DFT results

## non-crystalline InGaZnO$_{4}$, In atom (bonded to 6 O; 3.90 Å from the defect) at interstitial H (charge +1; as a hydroxyl; nearest metals Ga at 2.3 Å, Zn at 2.5 Å, Zn at 2.5 Å, In at 2.6 Å and Zn at 2.7 Å)
r²SCAN results
remark: such values missed their lab check, which had only other elements; a learned potential made the glass
quadrupole coupling C_Q of ¹¹⁵In: 215 MHz
field-gradient asymmetry η: 0.47